DFT results

Task: estimate the LDA result for Au4Mg3In5 [P-43m].
Answer: calculated bandgap energy 0.0 eV

Task: estimate the r2SCAN+rVV10 result for HfNi6Sn [P-6m2].
Answer: calculated bandgap energy 0.0 eV

Task: estimate the r2SCAN+SOC result for ordered In0.25Al0.75P0.5Sb0.25As0.25 [Amm2] (remark: doubtful: the gap is so narrow that the bands may be inverted).
Answer: harmonic mean of the directional hole effective masses 0.219 m0

Task: estimate the r2SCAN+rVV10 result for Li2ReBr2Cl4 [P-1] (remark: not the ground state).
Answer: average distance between Br and its 3 nearest neighbours 2.629 angstrom

Task: estimate the HSE06+D3(BJ) result for Ga2Si4O11 [P-1].
Answer: mean atomic volume 13 Å3/atom

Task: estimate the PET-OMAD-S+D3(BJ) (machine-learned potential) result for ordered Mg0.2Zn0.8O [R3m].
Answer: G_H 38.24 GPa, Hill-averaged Young's modulus 105.3 GPa, elastic stiffness constant C11 212.7 GPa, elastic stiffness constant C12 118.0 GPa, elastic stiffness constant C13 101.9 GPa and elastic stiffness constant C33 221.7 GPa

Q: What does r2SCAN+D3(BJ)+SOC give for Zr6WPt [I4/mmm]?
A: The calculated bandgap energy is 0.0 eV.

Q: What does HSE06 give for Hf2SnSiO8 [Cmm2] (on the lattice of Hf2SnTiO8)?
A: The calculated bandgap energy is 4.2 eV.

Q: What does HISS+SOC give for Hf2Ru3Sn [P-3m1]?
A: The calculated minimum direct band gap is 1.392 eV.

Q: What does HSE06 give for InGa3P2Sb2 [P-4m2] (-1% biaxial strain in the (001) plane) (remark: without LO-TO splitting)?
A: The highest optical phonon frequency at Γ is 338 cm^-1.

Task: estimate the r2SCAN+SOC result for ordered ZnS0.2Te0.8 [R3m].
Answer: harmonic mean of the directional hole effective masses 0.211 m0

Task: estimate the PET-MAD-S 1.6 (machine-learned potential) result for MoRh2Zn [P4/mmm].
Answer: E_form -0.3 eV atom⁻¹